1. sodium zinc sulfide Na2ZnS2 (space group No. 115): HSE06 magnetization M 0.00 Bohr magnetons per atom
2. scacchite (MnCl2): r2SCAN formation energy per atom -1.62 eV per atom; vs expt.: formation enthalpy = -482 kJ/mol (298 K)
3. La4Mg3Al (space group Im-3m): r2SCAN calculated band-gap energy 0.00 eV
4. SrBiO2Br (space group No. 63): HSE06 calculated Eg^dir 4.56 eV, calculated band gap with SOC 4.07 eV
5. thallium lead zirconium selenide Tl2PbZrSe4 (space group No. 15): r2SCAN magnetization M 0.00 Bohr magnetons per atom
6. TiAsTe (space group Immm): r²SCAN+rVV10 magnetization M 0.00 Bohr magnetons per atom
7. sodium gold oxide Na3AuO (space group No. 221): r2SCAN atomic volume 18.7 Å³/atom
8. half-Heusler NbIrSn: r2SCAN formation energy per atom -0.65 eV per atom
9. RbCuS2 (space group Cmcm): r2SCAN formation energy per atom -0.68 eV per atom
10. magnesium manganese selenide MgMn4Se5 (space group No. 82): HSE06 calculated Eg^dir 3.41 eV
11. La4O4Se3 (space group No. 12): r²SCAN+rVV10 mass per unit volume 6.22 g/cm3, formation energy ΔEcp relative to the most competing phases -33 meV/atom, cohesive energy (E_coh) 6.47 eV per atom; vs expt.: La4O4Se3 (Amm2): density = 6.19 g/cm³ (single crystal, directly measured density)
12. Lu3O4I (space group No. 123): PBE formation energy per atom -3.02 eV per atom
13. SeS2 (space group No. 5): HSE06+D3 calculated band-gap energy 2.29 eV
14. SrSiF6 (space group No. 166): r²SCAN0 calculated Eg^dir 11.64 eV, mass per unit volume 4.16 g/cm3, formation energy ΔEcp relative to the most competing phases -117 meV/atom
15. TeSe3O8 (space group No. 6): r2SCAN atomic volume 15.0 Å³/atom
16. Pb(BF4)2 (space group No. 5): r2SCAN atomic volume 14.7 Å³/atom
17. bismuth aluminum oxide BiAlO3 (space group No. 160): r2SCAN magnetization M 0.00 Bohr magnetons per atom
18. BaAg2CuV2O8 (space group No. 2): r2SCAN formation energy per atom -2.00 eV per atom
19. BaH2BO3(OH) (space group No. 4): r²SCAN+rVV10 formation energy per atom -2.06 eV per atom
20. potassium gallium selenide KGaSe2 (space group No. 122): r²SCAN+rVV10 magnetization M 0.00 Bohr magnetons per atom
21. lithium chromium oxide Li3Cr2O5 (space group No. 1): r²SCAN+U mass per unit volume 4.01 g/cm3, formation energy ΔEcp relative to the most competing phases 23 meV/atom
22. TiSnSe2S (space group Pnma): HSE06+D3 atomic volume 22.2 Å³/atom
23. Zr2RuIrSn2 (space group P-4m2): r2SCAN atomic volume 21.4 Å³/atom
24. cesium gold oxide CsAuO2 (space group No. 63): r2SCAN formation energy per atom -0.90 eV per atom